[ωB97X-D3(BJ)] gaseous NCl⁻, doublet, anion of: nitrogen monochloride (remark: the ion is at best metastable): N-Cl distance = 1.745 Å